bare Cu(111) against amorphous Si3N4 having 4.3 NH2 and 4.3 NH sites per nm², initial uptake of bis(cyclopentadienyl)cobalt with no inhibitor, precursor at 10 Pa; transition-state theory on r2SCAN+rVV10 (no better than guessing on published processes) (remark: this method missed its lab check on sticking probabilities; first steps on ideal surfaces, not a film's selectivity; one patch of a glass that a learned potential made; the slab has a lower form; this approach missed its lab check on selectivity; uptake on Cu(111) may be too high; uptake on Si3N4 may be too low); log10 of the uptake rate on Cu(111) over that on Si3N4 (150 °C) 11.4; log10 of the uptake rate on Cu(111) over that on Si3N4 (250 °C) 8.6; log10 of the uptake rate on Cu(111) over that on Si3N4 (350 °C) 7.2
surface-bound MoOCl4 on silicon-terminated Mo5Si3(110); r2SCAN+rVV10//rev-vdW-DF2 (remark: the same calculation in rev-vdW-DF2 missed its lab check on binding energies); harmonic free energy of adsorption at 10 Pa (200 °C) -2.36 eV; harmonic free energy of adsorption at 10 Pa (300 °C) -2.07 eV; harmonic free energy of adsorption at 10 Pa (400 °C) -1.77 eV
the gas-phase reaction BH2OH → BHO + H2; PBE0-D3(BJ) (remark: not checked against measurements); reaction enthalpy at 298 K 60.9 kJ/mol; reaction entropy at 298 K and 1 bar 103 J/(mol K)
the gas-phase reaction WOCl4(OMe2) → WOCl4 + Me2O; ωB97M(2)//PBE0-D3(BJ) (remark: this method missed its lab check); bond dissociation enthalpy at 298 K 75.0 kJ/mol
clean Rh(111), C atom (in C2H6Si; bonded to 3 H and Si; one of 2 alike) of reacted SiMe3Cl (split into C2H6Si (on Rh), CH3 (on Rh) and Cl (on Rh)), coverage 1.01 per nm²; r2SCAN ΔSCF on r2SCAN+rVV10 geometries (remark: not checked against measurements; other products may be lower); core-level C 1s binding-energy shift (relative to C bonded to 3 H and Si in gaseous SiMe3Cl, after adding the adsorbate-free surface's work function) -1.49 eV; initial-state part of the C 1s shift (relative to C bonded to 3 H and Si in gaseous SiMe3Cl, after adding the adsorbate-free surface's work function) 0.78 eV; final-state (screening) part of the C 1s shift (relative to C bonded to 3 H and Si in gaseous SiMe3Cl, after adding the adsorbate-free surface's work function) -2.27 eV
AlHCp adsorbed on Al/Rh-terminated RhAl(110); rev-vdW-DF2 (remark: some starts fell apart, so it may be short-lived); net Bader charge on the adsorbate 0.21 e; work function change on adsorption (one adsorbate per 1.01 nm²) -0.62 eV; highest harmonic wavenumber of the adsorbate 3094 cm-1
β-Ga2O3 (#12), lanthanum dopant on a gallium site, octahedral Ga site, neutral, 1e20 defects/cm³; PBEsol (partly with r2SCAN force constants) + T-matrix and Boltzmann transport (remark: the same calculation in r2SCAN missed its lab check); mean phonon-defect scattering rate (1.5 THz) 77 ns⁻¹; mean phonon-defect scattering rate (2 THz) 46 ns⁻¹; mean phonon-defect scattering rate (3 THz) 110 ns⁻¹; mean phonon-defect scattering rate (4 THz) 79 ns⁻¹; mean phonon-defect scattering rate (6 THz) 84 ns⁻¹
the hcp Ru(0001) / Sc-terminated C15 Al2Sc(111) junction, listed from the bottom up, matched at 4:1 surface cells, strained by up to 0.6%, close-packed rows parallel; RPBE (remark: the same calculation in r2SCAN missed its lab check; an idealized interface); work of adhesion (between the lower Ru and the upper Al2Sc) 3.55 J/m²
MoOI2 surface species on an MoSi2(112) slab (tetragonal, Si-terminated); detailed balance with unit sticking on RPBE//rev-vdW-DF2 (remark: the same calculation in rev-vdW-DF2 missed its lab check on binding energies; some starts fell apart, so it may be short-lived); log10 of the desorption rate constant in s⁻¹ (200 °C) -11.3; log10 of the desorption rate constant in s⁻¹ (300 °C) -6.0; log10 of the desorption rate constant in s⁻¹ (400 °C) -2.3
α-quartz GeO2 (#152), germanium vacancy, charge -1, spin 1/2, about C1 symmetry, nucleus: Ge with 4 O at 1.74 to 1.77 Å, 1.77 Å from the atom with the most spin; HSE06 hybrid DFT (remark: this charge is never the stable one; the isotropic part lacks core polarization); isotropic ⁷³Ge hyperfine coupling a 26.2 MHz; axial ⁷³Ge hyperfine coupling b (A∥ = a + 2b) -0.57 MHz
gaseous GaMeCl2, name: dichloro(methyl)gallium; ωB97M-V//ωB97X-D3(BJ) (remark: not checked against measurements); adiabatic ionization energy 10.31 eV; adiabatic electron affinity 1.13 eV; anion vertical detachment energy 2.34 eV
monoclinic NbTe2 (C2/m), r2SCAN structure, axes b < c < a; r2SCAN with spin–orbit coupling + Boltzmann transport with a constant mean free path (remark: the same calculation in r2SCAN missed its lab check; without dispersion, so weakly bound layers or chains may lie too far apart; so anisotropic that a polycrystal's value can lie far from the mean); ordinary weak-field Hall coefficient at 295 K (negative if electron-like) (averaged over directions) 5.26 ×10⁻¹⁰ m³/C
M-phase (P21/c) Hf0.5Zr0.5O2 (010) film with 4 layers of metal ions and vacuum on both sides, Hf and Zr in alternate planes, bare; r2SCAN+rVV10 (remark: this method missed its lab check; the film left that phase as it relaxed, and what it became depends on the search); change from the bulk in the spacing between cation layers 1 and 2 (counted from the surface, mean of both faces) -7.8 %; change from the bulk in the spacing between cation layers 2 and 3 (counted from the surface, mean of both faces) 5.0 %
beta-Si3N4, silicon interstitial, charge +2, atom: N with 4 Si at 1.79 to 2.06 Å, 2.1 Å from the defect; PBEsol ΔSCF on r2SCAN geometries (remark: such values missed their lab check); core-level N 1s binding-energy shift (relative to the same site in the perfect crystal) 1.93 eV; core-level N 1s binding-energy shift (relative to the mean over N's sites in the perfect crystal) 2.03 eV
bare InP(110), surface P atom (bonded to 3 In, and to Cl of the adsorbate; 0.4 Å below the adsorbate-free surface's top heavy atom) beside reacted Cl2 (split into Cl (on In) and Cl (on P)), coverage 0.68 per nm²; r2SCAN ΔSCF on r2SCAN+rVV10 geometries (remark: its lab check passed, but had no case like this; other products may be lower); core-level P 2p3/2 binding energy (from the vacuum level of the adsorbate-free surface, calibrated to one measured line) 134.84 eV; core-level P 2p3/2 binding-energy shift (relative to the substrate's own line) 1.52 eV; initial-state part of the P 2p3/2 shift (relative to the substrate's own line) 1.15 eV; final-state (screening) part of the P 2p3/2 shift (relative to the substrate's own line) 0.37 eV
gaseous Fe(C4H6)(CO)3, name: (butadiene)tricarbonyliron; B2GP-PLYP-D3(BJ)//ωB97X-D3(BJ) (remark: not checked against measurements); vertical ionization energy 8.83 eV; adiabatic ionization energy 8.40 eV
non-crystalline SiOₓ of composition x = 1.75 (Si40O70 cell), one Ar atom, at one cell's lowest site, centred 3.25 Å from the nearest atom of the undisturbed glass, closest contact Ar to O 3.28 Å; rev-vdW-DF2 on r2SCAN+rVV10 geometries (remark: not checked against measurements; the glass is a bond-switching model); solution energy (from the free gas, negative if bound) -0.22 eV
the aqueous cleavage of the Si-N bond of Si(NH2)2F-NHSiH3 (a cluster model of silicon nitride) by H3PO4 with H3O⁺, 3 further explicit waters, etchant at 1 mol/L, its parts already together, associative path; ωB97M-V/SMD//B3LYP-D4 (remark: this method missed its lab check); electronic energy of the third intermediate relative to the separated reactants (adduct) -169.1 kJ/mol; electronic energy of the fourth transition state relative to the separated reactants (H transfer) -161.0 kJ/mol; electronic energy of the fourth intermediate relative to the separated reactants (adduct) -199.7 kJ/mol; electronic energy of the fifth transition state relative to the separated reactants (H transfer) -198.8 kJ/mol; electronic energy of the fifth intermediate relative to the separated reactants (adduct) -227.9 kJ/mol; electronic energy of the sixth transition state relative to the separated reactants (Si-N breaks) -170.7 kJ/mol
near-interface V_O at Si(001)/SiO2, interface model 2, 0.2 Å into the amorphous SiO2 from interface 1, at a site bonded to 2 Si; HSE06 hybrid DFT (remark: one site in one model; one charge is only metastable; this method missed its lab check; includes rebonding); vertical level above valence band of Si (charge +1 to 0) 0.92 eV; relaxation energy after the vertical transition (charge +1 to 0) 2.93 eV; mass-weighted displacement ΔQ between the charge states (+1/0) 13.8 amu^½ Å
aqueous reaction HOOCCOOH + In(OH)2(OGa(OH)2(H2O))(H2O) → Ga(OH)2(OC(O)(C(O)(OH)))(H2O) + In(OH)3(H2O), undissociated molecules at 1 mol/L in pure water, no explicit solvent; ωB97M-V/C-PCM//B3LYP-D4 (remark: checked against only a few measurements); Gibbs energy of reaction at 25 °C 16.0 kJ/mol
diamond cubic Si (Fd-3m), Cu on Si's site, charge 0, spin 1/2, about Cs symmetry, nucleus: Cu with 4 Si at 2.28 to 2.37 Å, part of the defect, 2.37 Å from the atom with the most spin; DD-PBE0 on HSE06 geometries (remark: not checked against measurements; not the lowest state that a search found; not HSE06's ground state; may be spin-contaminated; sensitive to the k-mesh; rough, as it's sensitive to the k-mesh); quadrupole coupling eQVzz/h of ⁶³Cu 45.4 MHz
aqueous cleavage of the Si-Si bond of SiF-Si across the dimer of a nine-atom cage cut from Si(100) and capped with H (a cluster model of silicon) by F⁻, 3 further explicit waters, etchant at 1 mol/L, associative path; ωB97M-V/SMD//B3LYP-D4 (remark: this method missed its lab check; the change with temperature is unreliable); Gibbs energy barrier at 80 °C (largest rise from the reactants or any minimum reached first) 52.3 kJ/mol; log10 of the Eyring rate per bond in s⁻¹ (80 °C, 1 mol/L of etchant) 5.1
amorphous WO3 with 4.1 OH/nm² (model of the native oxide on W), inhibitor layer of ethanol (bound by EtOH + OH* → C2H5O* + H2O), 1.46 nm² cell; rev-vdW-DF2//r2SCAN+rVV10 (remark: r2SCAN+rVV10 missed its lab check on layers' densities and losses; one patch of a glass that a learned potential made; this layer may not form); reaction energy per added molecule (from 0 to 0.7 per nm²) -0.37 eV; reaction energy per added molecule (from 0.7 to 1.4 per nm²) -0.39 eV; reaction energy per added molecule (from 1.4 to 2 per nm²) -0.18 eV; reaction energy per added molecule (from 2 to 2.7 per nm²) -0.15 eV
Zr-Cu-Sn compound Zr5CuSn3 (#193), r2SCAN structure; r2SCAN with spin–orbit coupling; ballistic conductance per area (across the (0001) plane) 0.528 ×10¹⁵ S/m²; ballistic conductance per area (across the (10-10) plane) 0.238 ×10¹⁵ S/m²; ballistic conductance per area (across the (11-20) plane) 0.238 ×10¹⁵ S/m²; ballistic conductance per area (across the (10-11) plane) 0.451 ×10¹⁵ S/m²